First-principles data

| formula | symmetry | functional | remark | top zone-centre optical mode [1/cm] |
|---|---|---|---|---|
| Ir3In | Pm-3m | MACE-MPA-0 (machine-learned potential) | without LO-TO splitting | 175 |
| Pt3Co5Si8 | Cm | PET-OMat-S (machine-learned potential) | without LO-TO splitting | 427 |
| Ba2TaSnO6 | P4/mmm | SevenNet-l3i5 (machine-learned potential) | without LO-TO splitting | 519 |
| Pb2Sc2Se5 | P-3m1 | DFT-LDA | without LO-TO splitting | 263 |